Simulation summary

Task: estimate the r²SCAN result for triclinic AgCu2GeF8 in P-1, No. 2.
Answer: Pugh's ductility index (B/G) 2.58, longitudinal elastic wave velocity (vl) 3.54 km/s, transverse sound velocity 1.79 km/s, mean sound velocity vm 2.01 km/s, θ_Debye 255 K and lower limit of lattice thermal conductivity 0.72 W m-1 K-1

Task: estimate the r²SCAN result for rhombohedral Mg2HfTi in R3m, No. 160 (remark: metallic, and in good metals electrons carry most of the heat).
Answer: Pugh's ductility index (B/G) 1.65, longitudinal elastic wave velocity (vl) 4.76 km/s, transverse sound velocity 2.75 km/s, mean sound velocity vm 3.06 km/s, θ_Debye 329 K and lower limit of lattice thermal conductivity 0.75 W m-1 K-1